| Compound | Space group | System | Functional | Remark | Mean distance to the nearest neighbour [Å] | Distance between the film's outermost nuclei [Å] | Shortest distance between two atoms [Å] |
|---|---|---|---|---|---|---|---|
| FeZrSb | P63mc | (11-20) surface, film thickness 8.6 Å | PBEsol | doubtful | 2.562 | 6.818 | 2.492 |
| Au5Zn4Al | P4/mmm | (110) surface, 4.5 Å film | r²SCAN | - | 2.666 | 2.586 | 2.644 |
| In2Al3P2As3 | C2 | (100) surface, 18.2 Å film | HSE06 | - | 2.446 | 17.66 | 2.343 |
| SnZnRhIr | F-43m | (110) surface, film thickness 6.6 Å | r²SCAN | - | 2.635 | 4.714 | 2.573 |